First-principles data

Compound	Space group	Case	Functional	Remark	Result
trigonal PtBi2	P31m	(10-10) slab, 17.3 Å film	DFT-PBEsol	doubtful: it includes the strain energy of another functional's geometry	γ_surf 0.83 J/m^2
W2Mo3	C2/m	neutral Mo vacancy (site 1 of 2), 25-atom cell	DFT-PBE	-	average DOS within approximately ±0.4 eV of the Fermi level 0.569 states/eV per atom
orthorhombic MoGe2	-	(100) slab, 9.5 Å film	DFT-PBE	doubtful: it includes the strain energy of another functional's geometry	γ_surf 1.74 J/m^2
TlI	I4/mmm	neutral I vacancy, under +1% of biaxial strain in the (001) plane, 32-atom cell, I-rich	DFT (LDA)	doubtful: it includes the strain energy of another functional's geometry	ΔEf 3.16 eV